hydroxylated monoclinic ZrO2(-111), with 4.5 bridging OH per nm², surface Zr atom (bonded to 6 O, and to C of the adsorbate; 1.6 Å below the adsorbate-free surface's top heavy atom) beside intact adsorbed Ru(EtCp)2, coverage 0.75 per nm²
functional: r²SCAN ΔSCF on r²SCAN+rVV10 geometries
remark: its lab check passed, but had no case like this; less sure for a transition metal in a compound
core-level Zr 3d5/2 binding-energy shift (relative to the substrate's own line): -0.24 eV
initial-state part of the Zr 3d5/2 shift (relative to the substrate's own line): -0.26 eV
final-state (screening) part of the Zr 3d5/2 shift (relative to the substrate's own line): 0.02 eV

amorphous Si2N2O with 1.7 NH2, 3.4 OH and 3.4 NH per nm², etch step (*O)2Si(OH)2 + H2O(g) + H2O(g) → (*O)Si(OH)3 + *OH + H2O(g) (H2O breaking the Si-O back bond, with a second H2O as the proton's relay; once the site has reacted with 1 H2O), at the Si that starts bonded to O at 1.61, O at 1.62, O at 1.64 and O at 1.65 Å, whose 1.65 Å bond breaks, 1.18 nm² cell
functional: r²SCAN+rVV10
remark: one patch of a glass that a learned potential made; one site of one small amorphous model; the reference surface relaxed to a lower form; the surface is metastable, as it has a lower form; so low a frequency is only rough
lower bound on the transition state's imaginary frequency: 95 cm-1